Simulation summary

2H-AlN, defect pair of a vacant N site and a S dopant on a N site, charge +1, spin 1/2, about C1 symmetry, nucleus: N with 4 Al at 1.87 to 1.89 Å, 4.52 Å from the atom with the most spin
functional: HSE
¹⁴N principal hyperfine coupling constant (smallest in magnitude): 16.6 MHz
intermediate-magnitude principal value of the ¹⁴N hyperfine tensor: 16.8 MHz
largest-magnitude principal value of the ¹⁴N hyperfine tensor: 23.6 MHz
core contribution to A_iso(¹⁴N): -1.92 MHz

cubic BN (space group F-43m), Fe dopant on a B site, charge -1, spin 2, about D2d symmetry, nucleus: N with 4 B at 1.54 to 1.57 Å, 3.98 Å from the atom with the most spin, mean of 4 alike
functional: HSE
¹⁴N principal hyperfine coupling constant (smallest in magnitude): 0.82 MHz
intermediate-magnitude principal value of the ¹⁴N hyperfine tensor: 0.84 MHz
largest-magnitude principal value of the ¹⁴N hyperfine tensor: 1.37 MHz
core contribution to A_iso(¹⁴N): -0.08 MHz